Relaxed structures from a DFT study of the aqueous cleavage of the Hf-O bond of Hf(OH)3-OTi(OH)3 (a cluster model of doped or mixed HfO2) by HF; 3 further explicit waters

They can include metastable forms and fragments. Learned potentials proposed many of the starting structures.

An intermediate (1 F, 13 H, 1 Hf, 10 O and 1 Ti atoms, singlet), relaxed in B3LYP-D4 in a continuum of water:
26
pbc="F F F"
O -0.261 1.828 -1.323
Ti -1.3 1.347 0.208
O -2.398 2.506 1.191
O -2.688 0.515 -0.743
O -0.584 -0.049 0.995
Hf 1.256 -1.051 1.058
O 0.352 2.535 1.233
O 2.912 -2.093 0.608
O -1.914 -1.891 -1.663
F 0.873 -2.024 2.751
O 2.086 0.63 1.87
O 1.604 -0.068 -0.987
O 0.105 -2.574 -0.145
H -0.686 1.711 -2.187
H -1.986 3.051 1.878
H -3.3 1.03 -1.292
H 1.097 1.91 1.478
H 3.439 -2.261 -0.182
H -2.658 -2.508 -1.587
H 0.747 3.228 0.682
H 0.603 -3.256 -0.621
H 3.034 0.819 1.835
H 0.954 0.656 -1.229
H 1.667 -0.657 -1.755
H -0.686 -2.321 -0.722
H -2.265 -1.013 -1.352

An intermediate (1 F, 13 H, 1 Hf, 10 O and 1 Ti atoms, singlet), relaxed in B3LYP-D4 in a continuum of water:
26
pbc="F F F"
O 0.476 1.051 2.588
Ti 1.088 1.49 0.8
O 2.254 2.877 1.293
O 2.444 1.05 -0.808
O 0.762 -0.509 0.486
Hf -0.181 -1.567 -1.143
O -1.658 -1.973 0.512
O -1.383 0.349 -1.336
O -0.184 2.244 -0.004
F 0.76 -3.264 -0.7
O 1.283 -0.761 -2.316
O -1.847 -0.262 2.481
O -1.419 -2.319 -2.479
H 1.164 -0.56 -3.255
H 3.076 2.667 1.764
H 2.782 1.814 -1.3
H -2.547 -2.278 0.274
H -1.617 0.626 -2.235
H -0.986 1.153 -0.866
H -1.757 -1.307 1.27
H -2.245 -2.381 -2.968
H 2.075 0.395 -1.48
H -2.538 0.395 2.305
H 0.479 1.774 3.233
H 0.716 -0.966 1.34
H -0.995 0.263 2.544

An intermediate (1 F, 13 H, 1 Hf, 10 O and 1 Ti atoms, singlet), relaxed in B3LYP-D4 in a continuum of water:
26
pbc="F F F"
O -2.871 0.897 2.073
Ti -1.322 -0.023 1.633
O -0.587 1.819 0.715
O -1.828 -1.707 2.195
O 0.227 -0.817 0.562
Hf 1.231 -0.672 -1.402
O 3.139 -0.225 -0.137
O -2.306 -0.258 -0.31
O 1.042 1.383 -1.245
F 1.929 -2.536 -1.075
O -0.3 0.429 3.109
O 2.229 -0.604 -3.16
O -0.636 -1.05 -2.142
H -3.643 1.01 1.498
H -2.779 0.524 -0.635
H 0.053 1.711 -0.066
H 3.119 0.559 0.436
H -1.717 -0.564 -1.072
H 1.784 2.003 -1.257
H 0.703 -1.42 1.154
H 0.149 1.289 3.112
H 3.532 -0.938 0.393
H 2.29 0.168 -3.739
H -1.284 2.426 0.426
H -0.865 -0.912 -3.072
H -1.292 -2.492 2.006

An intermediate (1 F, 13 H, 1 Hf, 10 O and 1 Ti atoms, singlet), relaxed in B3LYP-D4 in a continuum of water:
26
pbc="F F F"
O 1.492 -1.325 1.752
Ti 1.029 0.476 2.104
O -0.391 0.797 3.237
O 1.303 1.594 0.727
O -0.728 -0.268 0.66
Hf -0.444 -0.867 -1.75
O -2.198 0.112 -2.088
O -0.031 -1.603 -3.546
O 0.611 0.911 -1.697
F -1.286 -2.526 -0.984
O 2.385 0.91 3.258
O 1.446 -1.746 -0.826
O -2.576 1.532 0.179
H 2.249 -1.699 2.229
H -1.27 1.059 2.924
H 1.042 1.373 -0.226
H -2.99 -0.303 -2.459
H 0.349 -1.174 -4.324
H 0.279 1.685 -2.176
H -1.422 0.464 0.622
H 3.286 1.111 2.959
H -1.166 -1.016 1.099
H 2.284 -1.434 -1.201
H 1.524 -1.636 0.175
H -2.562 1.147 -0.738
H -2.216 2.428 0.091

The products' complex (1 F, 13 H, 1 Hf, 10 O and 1 Ti atoms, singlet), relaxed in B3LYP-D4 in a continuum of water:
26
pbc="F F F"
O 1.944 1.044 0.495
Ti 0.535 2.056 1.236
O -1.022 1.086 1.668
O 0.404 3.87 0.946
O -0.199 1.875 -0.778
Hf -0.393 -2.168 -1.221
O -2.139 -2.609 -2.128
O 0.814 -3.137 -2.503
O 0.026 -0.308 -2.071
F -0.38 -3.706 0.092
O 1.175 -1.483 0.264
O 1.196 2.141 2.93
O -1.722 -0.97 0.199
H 1.477 -0.529 0.339
H -1.208 0.942 2.609
H 0.507 4.486 1.689
H 1.44 1.429 3.542
H 1.148 -2.823 -3.353
H 0.733 -0.214 -2.724
H -3.025 -2.33 -1.861
H -2.645 -0.816 -0.052
H 2.777 1.031 0.993
H 1.209 -1.869 1.152
H -0.11 0.991 -1.298
H -1.103 2.194 -0.927
H -1.438 -0.186 0.763
